Simulation summary

[DFT-PBEsol] H-terminated Si(110) (apart from the reaction site), band of the symmetric Ge-H stretch of GeH3 bonded to Ge (one mode per cell) at the reacting site before the step GeH3* → GeH* + H2(g) (at two bonded surface atoms (Ge-GeH3 and Ge-H)), in-plane cell area of 1.3 nm²: d_avg of the bonds involved in the stretching mode = 1.539 Å
[rev-vdW-DF2] low-cristobalite SiO2(101) (single-silanol coverage: 4.9 nm⁻²), band of the O-H stretch of OH bonded to Si (2 modes per cell) at the reacting site before the step O-H* + Hf(MeCp)2Me(OMe) → O-Hf(MeCp)2(OMe)* + CH4, in-plane cell area of 1.6 nm²: d_avg of the bonds involved in the stretching mode = 0.976 Å
[DFT-PBEsol] β-Si3N4(0001) with 6.0 NH2 and 6.0 NH per nm², band of the antisymmetric Mo-C stretch of C bonded to Mo and O (mixed with the skeletal bend at C bonded to Mo and O; 2 modes per cell) at the reacting site after the step Mo(CO)6 → Mo(CO)5* + CO, 1.5 nm² cell (remark: the product may have lower forms): d_avg of the bonds involved in the stretching mode = 2.024 Å
[rev-vdW-DF2] Ge(100)-2×1 saturated with one OH and one H per dimer (OH groups aligned on one side of the row), band of the Hf-N stretch of N bonded to two C and Hf (mixed with the rock of CH3 bonded to N; 2 modes per cell) at the reacting site after the step O-H* + Hf(NMe2)4 → O-Hf(NMe2)3* + HNMe2, in-plane cell area of 1.3 nm² (remark: the product may have lower forms): d_avg of the bonds involved in the stretching mode = 2.057 Å
[rev-vdW-DF2] amorphous HfO2 with 6.7 F atoms/nm², band of the antisymmetric Hf-O stretch of O bonded to three Hf (mixed with the Hf-F stretch of F bonded to Hf; skeletal bend at Hf bonded to F and five O; one mode per cell), in-plane cell area of 1.2 nm² (remark: one small patch, and a learned potential made the glass): d_avg of the bonds involved in the stretching mode = 1.970 Å